We ran RPBE//rev-vdW-DF2 on the CH3OH* → CH3O* + H* step on the (10-15) facet of Ru precovered with 1.2 DMPD per nm² (1.69 nm² cell, dmpd: 2,4-dimethylpentadienyl) (remark: the clean surface's cell may differ in width) and found that its coverage-induced shift of the transition-state energy from its clean-surface value, both relative to the gas phase is 0.13 eV.

When the reaction (CH3)2NNH2* → N(CH3)2* + NH2* on Ir(111) precovered with 1.9 hfac per nm² (1.61 nm² cell, hfac: hexafluoroacetylacetonate) is calculated with rev-vdW-DF2 (remark: this method missed its lab check on clean surfaces' barriers; the clean surface's cell may differ in width), the coverage-induced shift of the transition-state energy from its clean-surface value, both relative to the gas phase is -0.21 eV.

When the reaction Al(N(CH3)2)3* → Al(N(CH3)2)2* + N(CH3)2* on Al-terminated RuAl(100) precovered with 5.0 Cl per nm² (1.61 nm² cell) is calculated with optB88-vdW//rev-vdW-DF2 (remark: the same calculation in rev-vdW-DF2 missed its lab check on clean surfaces' barriers; the layer rearranges into a higher form than its reference, and a lower one may exist; it binds differently on the clean surface), the coverage-induced shift of the transition-state energy from its clean-surface value, both relative to the gas phase is 0.14 eV.

We ran rev-vdW-DF2 on the reaction H2O* + O* → 2 OH* on Si-terminated TaSi2(10-12) precovered with 11.8 O per nm² (periodic surface cell of 1.53 square nanometres) (remark: this method missed its lab check on clean surfaces' barriers; the layer has a lower arrangement that the search missed; the surface itself rearranges; the layer rearranges into a lower form than its reference; the barrier may be too low, as DFT didn't follow the whole path) and found that its coverage-induced shift of the transition-state energy from its clean-surface value, both relative to the gas phase is -0.31 eV.

We ran rev-vdW-DF2 on the reaction Sc(acac)3* → Sc(CH3C(O)CHC(CH2)O)(acac)2* + H* on Al/Sc-terminated Al3Sc(111) precovered with 10.3 Sc per nm² (2.03 nm² cell, acac: acetylacetonate) (remark: this method missed its lab check on clean surfaces' barriers; the surface itself rearranges; it binds differently on the clean surface) and found that its coverage-induced shift of the transition-state energy from its clean-surface value, both relative to the gas phase is -8.76 eV.

We ran RPBE//rev-vdW-DF2 on H2* dissociation to 2 H* on C6H6/Mo(321) at a coverage of 1.8 C6H6/nm² (periodic surface cell of 1.67 square nanometres) (remark: the clean surface's cell may differ in width) and found that its coverage-induced shift of the transition-state energy from its clean-surface value, both relative to the gas phase is 0.23 eV.

We ran optB88-vdW//rev-vdW-DF2 on the reaction Si3H8* → SiH3SiH2SiH2* + H* on Si-terminated PtSi(011) (axes b < a < c) precovered with 3.8 CH2CHCH2 per nm² (periodic surface cell of 1.58 square nanometres) (remark: the same calculation in rev-vdW-DF2 missed its lab check on clean surfaces' barriers; the saddle has no imaginary mode on a rigid slab; it binds differently on the clean surface) and found that its coverage-induced shift of the transition-state energy from its clean-surface value, both relative to the gas phase is 0.42 eV.

We ran rev-vdW-DF2 on the reaction Rh(CH2CHCHCH2)(Cp)* → Rh(CH2CHCHCH)(Cp)* + H* on Rh(111) precovered with 10.2 O per nm² (periodic surface cell of 1.57 square nanometres) (remark: this method missed its lab check on clean surfaces' barriers; it binds differently on the clean surface) and found that its coverage-induced shift of the transition-state energy from its clean-surface value, both relative to the gas phase is 2.08 eV.

When Ni(iPr-amd)2(ads) → Ni(CH3CH(CH2)NC(CH3)NCH(CH3)CH3)(iPr-amd)(ads) + H(ads) on CH3CH(CH2)CH3-precovered (1.8 per nm²) Al/Ni-terminated NiAl(110) (1.64 nm² cell, iPr-amd: N,N'-diisopropylacetamidinate) is calculated with RPBE//rev-vdW-DF2 (remark: the clean surface was searched harder than the layer; it binds differently on the clean surface), the coverage-induced shift of the transition-state energy from its clean-surface value, both relative to the gas phase is 1.41 eV.

We ran optB88-vdW//rev-vdW-DF2 on the reaction Al(CH3)2Cl* → Al(CH3)2* + Cl* on Al/Co-terminated CoAl(110) precovered with 14.3 Al per nm² (0.91 nm² cell) (remark: the same calculation in rev-vdW-DF2 missed its lab check on clean surfaces' barriers; the clean surface's value is doubtful; further bonds break past the saddle) and found that its coverage-induced shift of the transition-state energy from its clean-surface value, both relative to the gas phase is 0.09 eV.

When the splitting of surface-bound WO2Cl2 into adsorbed WO2Cl and one chlorine adatom on the silicon-terminated (112) face of tetragonal WSi2 precovered with 18.5 tungsten atoms per square nanometer (periodic surface cell of 1.24 square nanometres) is calculated with r2SCAN+rVV10//rev-vdW-DF2 (remark: the same calculation in rev-vdW-DF2 missed its lab check on clean surfaces' barriers; the surface itself rearranges; the layer is metastable; the clean surface's value is doubtful), the coverage-induced shift of the transition-state energy from its clean-surface value, both relative to the gas phase is -5.59 eV.

When SiH2Cl2(ads) → SiHCl2(ads) + H(ads) over Cp-precovered (1.9 per nm²) Co/Si-terminated CoSi(100) (periodic surface cell of 1.56 square nanometres) is calculated with r2SCAN+rVV10//rev-vdW-DF2 (remark: the same calculation in rev-vdW-DF2 missed its lab check on clean surfaces' barriers; the slab's lower magnetic state isn't used; the clean surface's value is doubtful; the clean surface's cell may differ in width), the coverage-induced shift of the transition-state energy from its clean-surface value, both relative to the gas phase is -0.24 eV.